[transition-state theory on rev-vdW-DF2//r2SCAN+rVV10 (no better than guessing on published processes)] adsorbate-free Mo(110) against non-crystalline Si3N4 with 4.3 NH2 and 4.3 NH per square nanometre, initial uptake of MoCl5 after the inhibitor trimethylamine (100 Pa; a full layer wherever it stays), under 10 Pa of precursor (remark: this method missed its lab check on sticking probabilities; first steps on ideal surfaces, not a film's selectivity; one patch of a glass that a learned potential made; the limits are for a further step that takes 1 s or no time; the slab has a lower form; this approach missed its lab check on selectivity; uptake on Mo(110) may be too high; uptake on Si3N4 may be too high): lower bound on log10(r_uptake on Mo(110) / r_uptake on Si3N4) at 550 °C = 0.4, upper limit of log10 of the uptake rate on Mo(110) over that on Si3N4 at 550 °C = 1.4